Computed values

With DFT (PBEsol), we obtain for tungsten molybdenum oxide (W₃MoO₁₂) [Pmm2] (-1.2% uniaxial strain along [010]) a theoretical Eg (direct) of 0.172 eV.
Calculations on HfSi [Cmmm] with MACE-MPA-0 (machine-learned potential) (remark: without LO-TO splitting) yield an ω_max(Γ) of 307 cm-1.